| crystal | system | theory | remark | result |
|---|---|---|---|---|
| Ga at the Σ5 symmetric tilt grain boundary on the (210) plane with [001] tilt axis in fcc Al | one segregated atom for every 0.89 nm² of boundary | DFT-PBEsol | the same calculation in r2SCAN missed its lab check | segregation energy from a substitutional site in bulk Al (negative if bound) (most stable site) -0.21 eV |
| zinc-blende gallium arsenide | substitutional Mo impurity at the Ga site (MoGa), defect density 1e20 cm-3, +1 charge state, 2 unpaired spins, electron-phonon scattering not included | PBEsol (partly with r²SCAN force constants) + T-matrix and Boltzmann transport | the same calculation in r2SCAN missed its lab check on dopants that give free carriers; the defect's scattering is probably a little low; leaves out scattering by the defect's spin or reorientation; from a small supercell, whose images affect the defect strongly | lattice thermal conductivity at 300 K (free paths limited by boundaries to 20 nm) 5.05 W/(m K); lattice thermal conductivity at 300 K (free paths limited by boundaries to 100 nm) 10.0 W/(m K); lattice thermal conductivity at 300 K (free paths limited by boundaries to 1000 nm) 17.9 W/(m K) |